Simulation summary

Ag5HgSn2 (space group No. 6), point defect As_Sn (site 1 of 2), substituted fraction x = 1/8
functional: PBEsol
substitution energy E_sub: 0.53 eV